First-principles data

Within r²SCAN, Al$_{11}$RhBa in C2/m, #12 is found to have an average volume per atom of 17.9 Å³/atom.

Within r2SCAN+rVV10, SrTl$_{2}$Te$_{2}$ in R-3m, #166 is found to have a DOS-weighted average of E − E$_{VBM}$ over occupied Te 5p states of -2.12 eV.

NiYbC$_{2}$ in Amm2, #38 was studied in r²SCAN, where its number of electrons in occupied 5d states per Yb atom equals 1.8, its DOS-weighted average of E − E$_{F}$ over occupied Yb 5d states equals -4.92 eV, its number of electrons in occupied 4f states per Yb atom equals 13.6, its DOS-weighted average of E − E$_{F}$ over occupied Yb 4f states equals -0.69 eV, its number of electrons in occupied 3d states per Ni atom equals 8.7 and its DOS-weighted average of E − E$_{F}$ over occupied Ni 3d states equals -2.57 eV.

Within r2SCAN+U+rVV10, Mn$_{2}$BiTlCl$_{8}$ in P-1, #2 is found to have a net magnetization of 0.00 μB per atom.

Within r2SCAN shifted to the HSE06 gap, BiEr$_{2}$Li$_{3}$S$_{6}$ in C2/m, #12 is found to have a long-wavelength index of refraction of 2.52, a high-frequency dielectric constant of 6.33, an index of refraction n for 589 nm light of 2.67, an optical birefringence (λ → ∞) of 0.114, a Δn(589 nm) of 0.137 and a constringence of 13.

Within r²SCAN, NiAuSn2 in Pmmn is found to have a ratio of absorption cross-section to particle volume for a small sphere suspended in water at wavelengths of 400 to 700 nm of 16 μm²/μm³ and a ratio of absorption cross-section to particle volume for a small sphere suspended in water at wavelengths of 700 to 1350 nm of 3.5 μm²/μm³.

HfFeTlS$_{3}$ in Cmcm, #63 was studied in r²SCAN, where its avg. Bader charge (Tl) equals 0.69 e, its avg. Bader charge (Fe) equals 0.77 e, its avg. Bader charge (Hf) equals 2.09 e and its avg. Bader charge (S) equals -1.18 e.

Within r²SCAN, BaC$_{2}$O$_{2}$N$_{2}$ in R-3c, #167 is found to have a carbon electric field gradient (V$_{zz}$) of 3.12 ×10²¹ V/m², an asymmetry parameter η of the C EFG tensor of 0.16, an oxygen electric field gradient (V$_{zz}$) of 11.9 ×10²¹ V/m², an asymmetry parameter η of the O EFG tensor of 0.98, an O quadrupolar coupling magnitude of 7.35 MHz and a position of the highest-frequency peak in the oxygen NQR spectrum of 1.95 MHz.

Within r²SCAN, ZnPtPdHf in I-4m2, #119 is found to have an average volume per atom of 15.8 Å³/atom.

Y2PoS2 in P-3m1 was studied in r2SCAN+rVV10, where its mean Y Bader volume equals 15.7 Å^3, its mean Po Bader volume equals 45.6 Å^3 and its mean S Bader volume equals 29.2 Å^3.

Within r2SCAN+rVV10, InCaKCl$_{4}$ in I4mm, #107 is found to have a potassium electric field gradient (V$_{zz}$) of -1.29 ×10²¹ V/m², an asymmetry parameter η of the K EFG tensor of 0.00, a K quadrupolar coupling magnitude of 1.88 MHz, a position of the highest-frequency peak in the potassium NQR spectrum of 0.940 MHz, a calcium electric field gradient (V$_{zz}$) of 0.55 ×10²¹ V/m² and an asymmetry parameter η of the Ca EFG tensor of 0.00.

Ga$_{2}$FeLa$_{2}$Ge$_{4}$ in I4/mmm, #139 was studied in r²SCAN (remark: metallic, and in good metals electrons carry most of the heat), where its Pugh's ratio B/G equals 1.99, its longitudinal acoustic velocity equals 4.28 km/s, its shear-wave speed c$_{s}$ equals 2.34 km/s, its average acoustic velocity equals 2.61 km/s, its θ$_{D}$ equals 286 K and its glass limit of κ$_{lat}$ equals 0.67 W/(m·K).